DFT results

optB88-vdW run on Y7Pt2Se2 (Imm2) finished: density of states within about 0.4 eV of the Fermi level = 0.837 states/eV per atom
GAM run on MgAg2Ga5 (Pbam), Zn substituting for Ga (site 2 of 3), 1 in 20 finished: density of states within about 0.4 eV of the Fermi level = 0.308 states/eV per atom
HSE06 run on Au5AgGa (P4/mmm), neutral Ga-on-Ag antisite, 28-atom cell finished: density of states within about 0.4 eV of the Fermi level = 0.257 states/eV per atom
GGA-PBEsol run on Hf2GeAs3 (P-4m2), neutral arsenic vacancy (5-fold site), 24-atom simulation cell finished: density of states within about 0.4 eV of the Fermi level = 0.326 states/eV per atom
HSE06 run on lanthanum rhodium platinum silicide (La2RhPt3Si4) (P-4m2), nickel dopant on a silicon site (site 3 of 3), 12.5% Ni doping (remark: doubtful: the average over energy may be far from the value at the Fermi level itself, and can even change the other way) finished: density of states within about 0.4 eV of the Fermi level = 0.400 states/eV per atom
WC run on SrNi2Al9 (P6/mmm), neutral Al vacancy (2-fold site), 24-atom cell finished: density of states within about 0.4 eV of the Fermi level = 0.278 states/eV per atom
r²SCAN run on LaPtPdIn (P-6m2), Ni substituting for Pt, 1 in 8 finished: density of states within about 0.4 eV of the Fermi level = 0.472 states/eV per atom
r²SCAN+D3(BJ) run on Hf2TaSe3Te3 (P3m1), neutral selenium antisite on the tellurium site (site 3 of 3), 36-atom simulation cell finished: density of states within about 0.4 eV of the Fermi level = 0.329 states/eV per atom
HSE06 run on tantalum gallium carbide (Ta3GaC2) (P6_3/mmc), neutral gallium vacancy, 48-atom simulation cell finished: density of states within about 0.4 eV of the Fermi level = 0.259 states/eV per atom
r²SCAN+SOC run on Cu3Au-type TiPt3 finished: density of states within about 0.4 eV of the Fermi level = 0.649 states/eV per atom
rMS-RPBEl run on intermetallic Au3Ag2 (I4/mmm), neutral native silver interstitial, 25-atom simulation cell finished: density of states within about 0.4 eV of the Fermi level = 0.251 states/eV per atom
LDA run on cesium potassium cadmium fluoride (Cs2KCdF6) (C2/m) finished: density of states within about 0.4 eV of the Fermi level = 0.581 states/eV per atom
vdW-DF3-opt2 run on Mo2RhCo (P4/mmm), W substituting for Mo, 1 in 16 finished: density of states within about 0.4 eV of the Fermi level = 0.743 states/eV per atom
r²SCAN run on gadolinium iron silicide (GdFeSi) (P4/nmm), gallium dopant on a silicon site, substitution level 1/8 (remark: doubtful: it relaxed to a cell whose proportions differ from the given one's by over 8%) finished: density of states within about 0.4 eV of the Fermi level = 0.642 states/eV per atom, spin polarisation near the Fermi level = -4.57 %, net spin moment of the cell = 82.06 μB, largest spin moment on one atom = 7.333 μB
GGA-PBEsol run on intermetallic LaPdAl11 (P-1), neutral interstitial oxygen atom, 26-atom simulation cell finished: density of states within about 0.4 eV of the Fermi level = 0.390 states/eV per atom
LDA run on hafnium uranium nitride (HfUN2) (P4/mmm) finished: density of states within about 0.4 eV of the Fermi level = 0.866 states/eV per atom, shear modulus (Hill average) = 138.2 GPa, Young's modulus (Hill average) = 356.1 GPa, energy of mixing from UN and HfN in the Fm-3m structure = -16.37 meV/atom, Poisson's ratio (Hill average) = 0.288, longitudinal speed of sound in a polycrystal = 5.587 km/s
GGA-PBEsol run on ZrRhAu (I4mm), Mn substituting for Rh, 1 in 9 finished: density of states within about 0.4 eV of the Fermi level = 0.583 states/eV per atom, spin polarisation near the Fermi level = -12.37 %, net spin moment of the cell = 4.522 μB, largest spin moment on one atom = 3.828 μB
AM05 run on Hf3W3C4Si2 (P3m1) finished: density of states within about 0.4 eV of the Fermi level = 0.423 states/eV per atom
r²SCAN run on ikunolite (Bi4S3), tellurium dopant on a sulfur site (6-fold site), substitution level 1/12 finished: density of states within about 0.4 eV of the Fermi level = 0.179 states/eV per atom
HSE06 run on intermetallic YPdGa2 (Cmcm), tin dopant on a gallium site, substitution level 1/16 finished: density of states within about 0.4 eV of the Fermi level = 0.310 states/eV per atom
HSE06 run on Zr6RuBi2 (P31m), Na substituting for Zr (14-fold site), 1 in 18 finished: density of states within about 0.4 eV of the Fermi level = 0.569 states/eV per atom
r²SCAN+SOC run on intermetallic TaPd9Zn2 (P4/mmm), neutral palladium vacancy (site 1 of 4), 48-atom simulation cell finished: density of states within about 0.4 eV of the Fermi level = 0.670 states/eV per atom
HSE12s run on intermetallic YCu4Ga8 (C2/m) finished: density of states within about 0.4 eV of the Fermi level = 0.234 states/eV per atom
r²SCAN+rVV10 run on silver nickel gallium fluoride (Ag2NiGaF8) (Cmmm) finished: density of states within about 0.4 eV of the Fermi level = 0.321 states/eV per atom, spin polarisation near the Fermi level = 50.24 %, largest spin moment on one atom = 1.543 μB